Simulation summary

- Hf₂FeCo [P4/mmm, No. 123]: r2SCAN + spin-orbit coupling magnetic anisotropy constant 0.16 MJ/m³, magnetic anisotropy energy 0.031 meV per magnetic atom
- rhombohedral GeSb₂Te₄ (0001)/trigonal SiO₂ (101̄0): r2SCAN+rVV10 with HSE06 band edges valence offset (film less substrate) 4.53 eV, conduction offset (film less substrate) -3.21 eV
- CaPt₆CuB₂ [P6/mmm, No. 191]: r2SCAN quadrupole coupling size (B) 0.174 MHz, highest NQR line (B) 0.087 MHz
- SrFe(CO₃)₂ [P1̄, No. 2]: r2SCAN+U electron density of states mass 2.8 m_e, effective density of conduction states at 300 K 1.2e+20 per cm³, hole density of states mass 32 m_e, effective density of valence states at 300 K 4.5e+21 per cm³